{"formula": "Cs6ZnTl6Ge6", "sg": "R-3", "xc": "PBEsol", "ΔH_f [eV/atom]": -0.14}
{"formula": "KYHf3CN4", "sg": "R3m, #160", "xc": "r2SCAN", "compression modulus [GPa]": 158}